Calculated properties

Formula & Space group & System & Method & Remark & Result \\
\hline
orthorhombic Al1 Co2 Nd2 & #71 & - & PBEsol & doubtful & longest distance from Co to its first shell of neighbours 2.924 Å \\
monoclinic Al3 B1 N5 Sc1 & #8 & at the lattice parameters of GaAl3BN5 & PBEsol & - & calculated band gap 2.23 eV \\
triclinic Fe1 Rh2 S4 & #2 & - & HISS & doubtful: the cell isn't fully relaxed & calculated band gap 1.89 eV \\
tetragonal Al1 Mo1 V2 & #131 & uniaxial ε_[110] = -1.5%, ε_⊥ = 0 & MS-PBEl & - & density of states within about 0.2 eV of the Fermi level 1.300 states/eV per atom \\
PtCu4Ni2 & P-1 & - & r2SCAN & - & volume 11.8 Å³ per atom \\
monoclinic Bi1 Sb1 Se3 & #12 & - & GW (G0W0 from HSE06) & - & calculated band gap 1.11 eV \\
triclinic O5 Ta2 & #2 & at the lattice parameters of V2O5 & rev-vdW-DF2 & - & mean electron effective mass 0.91 electron masses \\
trigonal Bi1 Br1 Po1 & #156 & - & r2SCAN+rVV10 & - & formation energy -0.60 eV per atom \\
trigonal C1 Fe1 Ga1 V1 & #164 & - & LDA & - & calculated band gap 0.00 eV \\
monoclinic O5 Se1 Sn1 & #15 & external pressure of 6 GPa & r2SCAN & - & calculated smallest direct gap 2.672 eV \\
orthorhombic Mo1 P2 & #36 & -0.75% uniaxial strain parallel to [100] & r2SCAN+D3(BJ) & - & volume 14.5 Å³ per atom \\
ScHfNO2 & I212121 & +1% biaxial strain in the (001) plane & MACE-MPA-0 (machine-learned potential) & - & volume 12.5 Å³ per atom \\